At the r²SCAN+rVV10 level, S/Ni(100) with 4.2 S atoms nm⁻² adsorbed on the originally clean surface (0.96 nm² surface cell) (remark: from a provisional projection) shows a pre-modification mean ICOHP of the Ni-Ni back bonds that survive, at surface Ni that becomes bonded to 1 added S of -1.15 eV and a ⟨ICOHP⟩ of intact Ni–Ni backbonds, after modification, surface Ni with 1 added S of -1.04 eV.